DFT results

- CH3-terminated Si(111) (one CH3 per surface Si atom), surface C atom (bonded to 3 H and Si; level with the surface's top heavy atom; one of 9 alike): HSE06 ΔSCF on r2SCAN+rVV10 geometries C 1s core ionization energy (vacuum-level reference, calibrated using one measured peak) 288.10 eV